Computed values

compound, symmetry, case, method, remark, result
PbSnTe₂(112̄0), R3̄m, 4.6 Å thick, HSE06, -, calculated electronic band gap 1.39 eV
NaInTe₂(101), I4/mcm, 8.1 Å thick, MACE-MPA-0 (machine-learned potential), -, surface energy 0.32 J/m^2
PdNiSi₂(001), P2₁, 9.3 Å thick, PBEsol, -, mean density of states in a window of roughly ±0.2 eV centred on E_F 0.338 states/eV per atom
potassium triselenide(110), Cmc2₁, 12.0 Å thick, PBE, doubtful: it includes the strain energy of another functional's geometry, surface energy 0.11 J/m^2
BaCaTa2O6, Fm-3m, -, PBEsol, -, ΔH_f -2.89 eV per atom
TaMo, Cmmm, -, PET-OMAD-S (machine-learned potential), -, ΔH_f -0.09 eV per atom
cesium oxide(112̄0), R3̄m, 6.4 Å thick, PBE, -, average distance from each atom to its closest neighbor 2.641 Å; extent of the slab's atomic coordinates along the surface normal 4.471 Å; minimum interatomic distance 2.545 Å
Zr₂Ti₂Si₃Ge, P1, "neutral silicon-on-germanium antisite defect (SiGe), 32-site supercell", PBEsol, -, mean density of states in a window of roughly ±0.4 eV centred on E_F 0.406 states/eV per atom